Computed values

Within RPA@PBEsol, cubic CoMn (Pm$\bar{3}$m) (remark: doubtful: it includes the strain energy of another functional's geometry) is found to have a formation energy of -0.05 eV per atom.
TiAuZnGa (Pmmm) was studied in vdW-DF, where its formation energy equals -0.31 eV per atom.